Computed values

PdSi2Ti (space group P4/mmm); optB88-vdW; DOS near EF (about ±0.4 eV): 0.520 states/eV per atom
Fe3Pt (space group R-3m), Ag substituting for Pt, 1 in 8; r²SCAN; unit-cell parameter a: 8.340 angstrom; unit-cell edge length c: 2.610 angstrom; average distance from the dopant site to its 8 nearest neighbors: 2.587 angstrom; change in average atomic volume: 0.259 %
ordered In0.5Ga0.5As0.375Sb0.625 (space group Pmm2), selenium incorporated on the arsenic sublattice (site 3 of 3), 1/6 substitution; SevenNet-0 (machine-learned potential); substitutional energy: -0.45 eV
Li2MnSe4Sn (space group I-4), neutral missing tin atom, periodic cell with 32 atoms; PBEsol; net spin magnetisation per cell: 0.003 μ_B; largest atomic spin magnetic moment: 3.625 μ_B
Cu3Au-type Ir3Ti; optB88-vdW; formation enthalpy: -0.73 eV per atom
GaIrMnRu (space group R3m), neutral antisite iridium on the gallium sublattice, periodic cell with 32 atoms; PBEsol; average outward breathing displacement of the defect's nearest neighbours: 0.047 angstrom; largest displacement magnitude among host-lattice atoms: 0.258 angstrom
La6Pd9Au3Si2Sb10 (space group C222), close pair; PET-OMAD-S (machine-learned potential); pairwise interaction energy ΔE_int (positive = repulsive): -0.325 eV
Li2BaCaP2 (space group P-3m1), Sr substituting for Ba, 1 in 4; M06; calculated widest band gap in the vicinity of the Fermi level: 2.205 eV; calculated HOMO-LUMO gap: 2.205 eV
BaSbAs (space group P21/m), (010) surface, 8.5 Å film; PBEsol; work function: 3.38 eV
AlGaMgO4 (space group Imma); r²SCAN; mean bond length at the Ga site for 6-fold coordination: 1.989 angstrom
AsF5ORb2 (space group I4mm), neutral missing oxygen atom, 36-atom cell, chemical potentials of the pure elements; MACE-MPA-0+D3(BJ) (machine-learned potential); E_form: 1.61 eV
Ag2Al4Cu3Ti (space group Cm); PET-OMat-S (machine-learned potential); Hill-averaged shear modulus GH: 27.91 GPa; Young's modulus (Voigt–Reuss–Hill average): 76.54 GPa; polycrystalline Poisson's ratio ν (Hill average): 0.371; speed of sound (longitudinal, polycrystalline): 4.761 km s⁻¹; speed of sound (shear waves, polycrystal): 2.154 km s⁻¹; Debye temperature from elastic constants: 289.9 K
ordered Sc2Te0.5Se0.5 (space group Cmcm); r²SCAN; calculated band gap: 0.00 eV
PbSnSe2, sheet; rVV10 (remark: doubtful); CBM depth below vacuum: 5.43 eV
ordered LiTiPtAl0.25Ga0.75 (space group I4mm); HSE06 (remark: doubtful: it includes the strain energy of another functional's geometry); formation enthalpy: -0.60 eV per atom
triclinic CuO4W, silver incorporated on the tungsten sublattice, 1/4 substitution; optB88-vdW (remark: not the ground state; doubtful); net spin magnetisation per cell: 0.100 μ_B; largest atomic spin magnetic moment: 0.030 μ_B